When a neutral Cu vacancy (site 3 of 3) in hexagonal AuCu6Sn5 (P-6m2) (cell size N_atoms = 36) is calculated with r2SCAN meta-GGA, the average outward relaxation of the first-neighbor shell around the defect is -0.149 Å and the maximum change in position of a host atom is 0.306 Å.